Calculated properties

S at the Σ13 (510)[001] symmetric tilt grain boundary in bcc Mo, one solute atom per 0.76 nm²
functional: r²SCAN
remark: this method missed its lab check
E_seg at the most favorable segregation site, relative to a substitutional site in bulk Mo (negative if bound): -2.97 eV